Sc8Co2In (Imm2) | r²SCAN | shear modulus G 38.1 GPa | modulus of elasticity 96.4 GPa | transverse contraction ratio 0.27 | calculated density 4.29 g cm⁻³ | bulk modulus 68.8 GPa | universal elastic anisotropy index 0.09
EuCo<sub>2</sub>Si<sub>2</sub> (I4/mmm) | r²SCAN | shear modulus G 88.0 GPa | modulus of elasticity 209 GPa | transverse contraction ratio 0.19 | calculated density 7.09 g cm⁻³ | bulk modulus 108 GPa | universal elastic anisotropy index 0.67